* Zr3O2 (R-3c), (10-10) face: DFT-r2SCAN E_vac − EF 3.32 eV
* Ta2OsAl3 (P63/mmc), (11-20) face: DFT-PBEsol E_vac − EF 4.17 eV
* Ni2RhIr2 (Immm), (017) face: DFT-r2SCAN E_vac − EF 4.94 eV
* SrNi2As (R-3m), (11-26) face, no spin: DFT-PBEsol E_vac − EF 3.39 eV
* PtGeTe (P213), (100) face: r2SCAN+rVV10 E_vac − EF 4.85 eV
* HoScHg (Pnma), (013) face: DFT-PBEsol E_vac − EF 3.58 eV
* RhSi2 (Fm-3m), (110) face: DFT-r2SCAN E_vac − EF 4.94 eV
* ScZrPd6 (P4/mmm), (112) face: DFT-r2SCAN E_vac − EF 4.56 eV
* B1 yttrium(III) phosphide, (100) face: DFT-r2SCAN E_vac − EF 4.05 eV
* CsNdCuTe3 (P21/m), (001) face: r2SCAN+rVV10 E_vac − EF 2.73 eV
* CoPtSi (Pnma), (101) face: DFT-r2SCAN E_vac − EF 5.05 eV
* Zr3B4N (R-3m), (01-18) face: DFT-r2SCAN E_vac − EF 3.70 eV
* D022 TaPt3 (I4/mmm), (116) surface: DFT-r2SCAN E_vac − EF 4.80 eV
* KBi2 (Fd-3m), (110) face: DFT-r2SCAN E_vac − EF 3.36 eV
* DyTaB4 (P6/mmm), (10-12) face: DFT-r2SCAN E_vac − EF 3.74 eV
* Nb19Ge5 (P2/m), (31-3) face: DFT-r2SCAN E_vac − EF 3.83 eV
* Mg6GeSb (P4/nmm), (115) face: r2SCAN+rVV10 E_vac − EF 3.66 eV
* PrHg6 (P4/mmm), (102) face: DFT-r2SCAN E_vac − EF 3.77 eV
* 3R-LiTiS2 (R-3m), (10-17) surface: DFT-r2SCAN E_vac − EF 3.84 eV
* Ca2MgPd3 (R-3m), (11-23) face: DFT-r2SCAN E_vac − EF 3.21 eV
* fluorite-type copper dialuminide, (210) face: DFT-PBEsol E_vac − EF 4.31 eV
* ScIrTe (Pnma), (111) face: r2SCAN+rVV10 E_vac − EF 3.80 eV
* MnAg3 (Cmmm), (201) face: DFT-r2SCAN E_vac − EF 4.37 eV
* alpha-dicobalt silicide, (100) face: DFT-r2SCAN E_vac − EF 4.43 eV